Crystal & System & Method & Remark & Result \\
\hline
H$_2$O$_2$ adsorbed on α-cristobalite SiO$_2$(101) with 2.4 –OSi(CH3)3 and 2.4 –OH per nm² & intact molecule, surface coverage 0.61 nm^-2 & r2SCAN+rVV10 & one of several forms of this termination; at best metastable, as a reacted form is lower in r2SCAN+rVV10 & sum of the net atomic Bader charges over the adsorbate -0.03 e; change in vacuum level on adsorption 0.16 eV \\
PH$_3$ on H-terminated diamond(100)-(2×1), one H per dimer atom & intact molecule, surface coverage 0.99 nm^-2 & r2SCAN+rVV10 & - & sum of the net atomic Bader charges over the adsorbate 0.00 e; change in vacuum level on adsorption 0.00 eV \\
adsorbed SiH$_3$Cl on an unsupported MoS$_2$ monolayer & intact molecule, surface coverage 0.72 nm^-2 & r2SCAN+rVV10 & - & sum of the net atomic Bader charges over the adsorbate 0.00 e; change in vacuum level on adsorption -0.05 eV \\
N,N'-dimethylacetamidine adsorbed on hydroxylated α-Al2O3(0001), with 15.3 bridging OH per nm² & coverage 0.73 per nm², intact & r2SCAN+rVV10 & - & sum of the net atomic Bader charges over the adsorbate 0.03 e; change in vacuum level on adsorption -0.41 eV \\
CHCCHCHC adsorbed on θ-CuAl$_2$(001) with Al termination & - & rev-vdW-DF2 & - & Bader net charge Q$_{ads}$ -3.68 e; adsorption-induced work function change at a coverage of one adsorbate per 1.46 nm² -0.06 eV; highest unscaled harmonic adsorbate frequency ω$_{max}$ 3002 cm⁻¹ \\
chlorine adatom on the bare monoclinic HfO$_2$ (001) facet & adsorbate surface density 0.95 × 10¹⁸ m⁻² & r2SCAN+rVV10 & the surface is metastable, as it has a lower form; a bond of the surface opens & sum of the net atomic Bader charges over the adsorbate -0.63 e; change in vacuum level on adsorption 0.37 eV; modulus of the adsorbate's Hirshfeld-projected spin magnetic moment 0.10 μ_B \\
MoOF3 adsorbed on Mo(110) precovered with 10.7 O per nm² & 1.12 nm² cell & rev-vdW-DF2 & the layer rearranges into a higher form than its reference, and a lower one may exist; the layer has a lower arrangement that the search missed & Bader net charge Q$_{ads}$ -1.36 e; adsorbate-induced work function change 0.49 eV; highest unscaled harmonic adsorbate frequency ω$_{max}$ 662 cm⁻¹ \\
Al(CH3CH(CH2)CH3)3 adsorbed on Al/Ni-terminated NiAl(110) precovered with 12.2 Al per nm² & slab cell with a surface area of 1.64 nm² & rev-vdW-DF2 & - & Bader net charge Q$_{ads}$ -0.42 e; adsorbate-induced work function change -0.28 eV; highest unscaled harmonic adsorbate frequency ω$_{max}$ 3002 cm⁻¹ \\
Mo$_2$N(001) slab (β phase, Mo/N termination) with CHOH adsorbed & - & rev-vdW-DF2 & the program warned about an electronic state; some starts fell apart, so it may be short-lived & Bader net charge Q$_{ads}$ -0.73 e; adsorption-induced work function change at a coverage of one adsorbate per 1.08 nm² -0.38 eV; highest unscaled harmonic adsorbate frequency ω$_{max}$ 3561 cm⁻¹ \\
HF adsorbed on AlN(0001) with 3/4 ML F (three F per four top Al atoms) & intact molecule, surface coverage 1.00 nm^-2 & r2SCAN+rVV10 & partly dissociated, with a bond stretched by over 18%; the slab has an unscreened polarization field; a bond of the surface opens & sum of the net atomic Bader charges over the adsorbate -0.08 e; change in vacuum level on adsorption 0.59 eV \\
Al(NEt2)3 adsorbed on bare Cu(111) & intact molecule, surface coverage 0.67 nm^-2 & r2SCAN+rVV10 & - & sum of the net atomic Bader charges over the adsorbate 0.16 e; work function shift upon adsorption -1.08 eV \\
H$_2$O on a (2×2)-O overlayer at fcc hollows on Pt(111), θ_O = 1/4 ML & intact molecule, surface coverage 0.94 nm^-2 & r2SCAN+rVV10 & - & sum of the net atomic Bader charges over the adsorbate 0.11 e; work function shift upon adsorption -0.54 eV \\